Relaxed structures from a DFT study of the aqueous cleavage of the Si-N bond of Si(OH)3-NHSiH3 (a cluster model of silicon nitride) by F⁻; 6 further explicit waters

They can include metastable forms and fragments. Learned potentials proposed many of the starting structures.

The reactants' complex (1 F, 19 H, 1 N, 9 O and 2 Si atoms, charge -1, singlet), relaxed in B3LYP-D4 in a continuum of water:
32
pbc="F F F"
O -1.274 0.579 1.008
Si -1.241 1.079 -0.553
O -0.174 0.21 -1.461
O -0.776 2.65 -0.638
N -2.786 0.863 -1.247
Si -3.198 0.064 -2.728
F 0.564 1.36 2.565
O 2.544 0.907 -1.066
O 2.85 -1.495 0.306
O 0.358 -2.34 -0.78
O 1.648 -0.957 2.743
O -0.696 -2.066 1.687
O 1.599 2.864 0.683
H -0.56 0.919 1.642
H -0.041 -0.755 -1.265
H 0.085 2.858 -0.183
H -3.576 1.254 -0.73
H -4.667 0.175 -2.902
H -2.525 0.678 -3.902
H -2.823 -1.374 -2.713
H 2.765 0.093 -0.552
H 1.619 0.737 -1.346
H 2.092 -1.914 -0.152
H 2.504 -1.31 1.21
H -0.079 -2.392 0.113
H 0.036 -3.098 -1.29
H 2.056 -1.085 3.612
H 1.272 -0.026 2.739
H -1.063 -1.181 1.459
H 0.13 -1.836 2.169
H 1.287 2.328 1.46
H 2.068 2.211 0.111

The products' complex (1 F, 19 H, 1 N, 9 O and 2 Si atoms, charge -1, singlet), relaxed in B3LYP-D4 in a continuum of water:
32
pbc="F F F"
O 1.991 0.424 1.128
Si 0.763 -0.559 1.614
O 0.948 -2.04 0.942
O -0.689 0.058 1.444
N 1.742 1.026 -1.541
Si 2.353 -0.251 -2.559
F 1.123 -0.757 3.192
O -1.204 -3.008 -0.352
O -1.265 -1.291 -2.526
O -1.274 0.953 -0.987
O 1.619 3 2.296
O -1.152 2.498 2.391
O -2.805 -1.522 1.358
H 1.973 0.661 0.15
H 0.168 -2.426 0.456
H 1.86 2.137 1.899
H 0.722 1.149 -1.538
H 3.833 -0.209 -2.476
H 1.958 -0.138 -3.989
H 1.854 -1.543 -2.038
H -1.243 -2.463 -1.174
H -1.881 -2.6 0.238
H -2.104 -1.344 -3.009
H -2.111 1.438 -0.938
H -2.018 -0.906 1.46
H -1.085 0.636 -0.054
H 0.639 2.946 2.363
H 2.17 1.942 -1.691
H -1.61 2.971 1.68
H -1.01 1.571 2.035
H -2.946 -1.906 2.235
H -1.319 -0.446 -2.009

An intermediate (1 F, 19 H, 1 N, 9 O and 2 Si atoms, charge -1, singlet), relaxed in B3LYP-D4 in a continuum of water:
32
pbc="F F F"
O -0.25 0.44 1.732
Si -0.219 1.358 0.308
O -1.973 1.383 0.271
O -0.16 0.58 -1.201
N -0.017 3.08 0.375
Si 1.457 3.969 0.414
F 1.557 1.206 0.381
O -3.382 -0.859 0.822
O 0.562 -2.199 1.734
O -0.783 -1.955 -2.129
O -1.659 -2.985 0.272
O 1.929 -2.557 -2.288
O 2.591 -1.352 0.071
H -1.145 0.321 2.081
H -2.346 1.785 -0.525
H 0.745 0.488 -1.533
H -0.872 3.633 0.404
H 2.323 3.744 -0.775
H 2.291 3.712 1.618
H 1.097 5.414 0.43
H -2.878 -0.026 0.615
H -3.652 -0.765 1.748
H -0.198 -2.574 1.226
H 0.321 -1.246 1.812
H 0.157 -2.226 -2.252
H -0.705 -1.033 -1.792
H -2.289 -2.272 0.529
H -1.348 -2.704 -0.623
H 2.365 -2.098 -3.021
H 2.222 -2.076 -1.47
H 2.339 -0.406 0.112
H 1.92 -1.781 0.658

An intermediate (1 F, 19 H, 1 N, 9 O and 2 Si atoms, charge -1, singlet), relaxed in B3LYP-D4 in a continuum of water:
32
pbc="F F F"
O 1.917 -0.498 -0.05
Si 0.674 -1.434 0.544
O 0.841 -3.097 0.617
O -0.806 -0.733 0.777
N 0.185 -1.759 -1.403
Si -0.865 -3.165 -1.766
F 1.121 -1.237 2.175
O -2.796 2.415 0.176
O 0.752 1.727 -1.462
O 1.012 2.91 1.053
O -1.64 0.582 -1.265
O -1.124 1.586 2.237
O 3.154 1.31 1.6
H 2.406 0.036 0.622
H 1.087 -3.43 1.492
H -1.232 -0.286 -0.039
H -0.284 -0.889 -1.709
H -0.02 -4.368 -1.886
H -1.545 -2.903 -3.057
H -1.873 -3.296 -0.697
H -2.369 1.722 -0.44
H -2.515 3.274 -0.173
H 1.281 0.979 -1.114
H 0.883 2.592 0.126
H 3.158 1.09 2.543
H 0.273 2.479 1.548
H -2.226 0.249 -1.959
H 1.057 -1.815 -1.94
H -0.946 0.695 1.85
H -1.783 1.962 1.606
H 2.4 1.948 1.487
H -0.178 1.351 -1.491

An intermediate (1 F, 19 H, 1 N, 9 O and 2 Si atoms, charge -1, singlet), relaxed in B3LYP-D4 in a continuum of water:
32
pbc="F F F"
O 1.487 0.135 -0.447
Si 0.648 -0.804 0.664
O 1.26 -2.32 1.056
O -0.873 -0.427 1.038
N -0.017 -1.814 -1.065
Si 1.197 -2.166 -2.324
F 1.417 -0.067 2.012
O -2.553 -2.419 1.485
O -0.291 1.746 -1.898
O 0.104 3.409 0.345
O -2.518 0.571 -0.738
O -1.148 1.866 2.271
O 2.679 2.482 0.42
H 2.005 0.877 -0.056
H 1.778 -2.309 1.874
H -1.907 0.143 -0.055
H -0.476 -2.665 -0.727
H 2.495 -2.474 -1.694
H 1.289 -0.992 -3.215
H 0.748 -3.344 -3.108
H -2.111 -3.02 2.102
H -1.893 -1.676 1.336
H 0.38 1.144 -1.503
H -0.099 2.92 -0.486
H 1.779 2.898 0.474
H -0.369 2.898 1.048
H -2.947 -0.165 -1.198
H -0.771 -1.237 -1.451
H -1.049 0.955 1.836
H -2.101 2.036 2.285
H 3.006 2.472 1.332
H -1.147 1.346 -1.616
